Rb2PdHg2Cl8 [C2/m, No. 12], +2.25% shear strain between [010] and [001]; HSE06; calculated band-gap energy 3.37 eV
Sr3SSe2 [P-3m1, No. 164], at 2 GPa; PBEsol; lowest zone-centre optic mode frequency (negative when imaginary) 86.37 1/cm; mean electronic dielectric constant ε∞ 5.331; directionally averaged long-wavelength refractive index 2.309; Δn (ne − no) -0.004
BeCd3S2Se2 [R3m], +0.5% biaxial strain in the (10-10) plane; HSE06; calculated minimum direct energy gap 1.774 eV
AuSnIn2 [Pm, No. 6]; HSE06 (remark: doubtful: it relaxed to a cell whose proportions differ from the given one's by over 8%); volume 25.0 Å^3/atom
SnGe5 [Imm2, No. 44], +3% biaxial strain in the (010) plane; PBEsol; lowest zone-centre optic mode frequency (negative when imaginary) 61.18 1/cm
LuBiV2O8 [I-4]; r2SCAN; elastic stiffness coefficient c33 208.4 GPa; elastic stiffness coefficient c44 54.40 GPa; Poisson's ratio (Hill) 0.328; longitudinal wave speed cL in a polycrystal 5.716 km s⁻¹; transverse wave speed cT in a polycrystalline solid 2.892 km s⁻¹; Debye temperature from elastic constants 421.6 K
InGaZnO4 [R3m, No. 160], -3% uniaxial strain along [11-20]; r2SCAN; calculated band-gap energy 1.70 eV [observed: unstrained InGaZnO4 (R-3m): band gap = 3.5 eV (single crystal)]
Y2SSe2 [C2/m, No. 12]; PBEsol (remark: doubtful); electron effective mass 0.37 mₑ
Ti3Mo5 [Fmmm]; HSE06; lowest zone-centre optic mode frequency (negative when imaginary) 148.4 1/cm
MgAu2GeO4 [I-4, No. 82]; MACE-MPA-0 (machine-learned potential); volume 14.5 Å^3/atom
MgGa2Te4 [P-42m, No. 111]; PBEsol+D3; calculated minimum direct energy gap 0.672 eV
Rb2ThBr2I4 [C2/m, No. 12]; PBEsol (remark: without LO-TO splitting); highest phonon wavenumber at q = 0 (without LO–TO splitting) 190 1/cm